Calculations on Al substituting for Zn in Au7Zn [Fm-3m] (1 in 4) with PBEsol yield a substitution energy of -0.45 eV.
Calculations on a neutral vacancy on the sodium sublattice in NaPoSe₂ [I4₁/amd, No. 141] (32-atom cell) with BEEF-vdW yield a density of states within about 0.4 eV of the Fermi level of 0.212 states/eV per atom.
With PBEsol+DMFT, we obtain for a neutral vacancy on the germanium sublattice (next to 2 Co and 2 Ru) in RuCo₃La₂Ge₄ [P4̄m2, No. 115] (30-atom cell) a largest lasting moment of a d shell in the paramagnet of 0.416 μB and a largest instantaneous moment of a d shell of 1.536 μB.
Calculations on Sn₆SiO₈ [I4̄m2, No. 119] with HSE06 yield a computed widest gap near the Fermi level of 2.250 eV and a computed gap between filled and empty levels of 2.250 eV.
Calculations on the (10-10) surface of Ca2Pd6As3 [P-62m] (6.3 Å film) with HSEsol yield a density of states within about 0.2 eV of the Fermi level of 0.504 states/eV per atom.
Calculations on Tl substituting for In in InGa2AlP4 [P3m1] (1 in 4) with GAM yield a substitution energy of 1.10 eV.
Calculations on In₆Rh₄Sc₅Hf [Amm2, No. 38] with r2SCAN yield a density of states within about 0.4 eV of the Fermi level of 0.558 states/eV per atom.
Calculations on MgZrO₃ (magnesium zirconate) [R3c, No. 161] with HSE06 yield a median energy of the optical transitions of 10.79 eV.
Calculations on a neutral vacancy on the cobalt sublattice (next to 6 Co and 6 Ni) in Ni₂Co₇ [P3̄1m, No. 162] (27-atom cell) with PBEsol+DMFT yield a largest lasting moment of a d shell in the paramagnet of 0.953 μB and a largest instantaneous moment of a d shell of 1.675 μB.
Calculations on the Pd₂La₂Mg₃(100) surface [C2/m, No. 12] (9.6 Å film) with rev-vdW-DF2 yield a work function of 3.04 eV.
With r2SCAN, we obtain for a neutral C vacancy (site 3 of 3) in HfNb5C3N3 [P3m1] (48-atom cell) a mean outward shift of the defect site's first shell of neighbours of 0.041 Å and a largest shift of a host atom of 0.092 Å.
Calculations on the (100) surface of SrPdAgAs2 [P4/nmm] (6.6 Å film) with HSE06 yield a computed band gap of 0.00 eV.